Computed values

trigonal La3Se2S (P-3m1), neutral La vacancy (next to 3 S and 3 Se), supercell of 24 atoms
functional: PBEsol
density of states within about 0.4 eV of the Fermi level: 0.505 states/eV per atom

trigonal TiHf4NbC6 (P3m1), P incorporated on the C sublattice (site 1 of 6), site fraction 1/24
functional: r2SCAN
remark: doubtful
density of states within about 0.4 eV of the Fermi level: 0.185 states/eV per atom

monoclinic BaSr2SnN (P2/m)
functional: PBEsol
density of states within about 0.4 eV of the Fermi level: 0.892 states/eV per atom

Ti2GaC MAX phase, Br incorporated on the C sublattice, site fraction 1/8
functional: r2SCAN+SOC
density of states within about 0.4 eV of the Fermi level: 0.425 states/eV per atom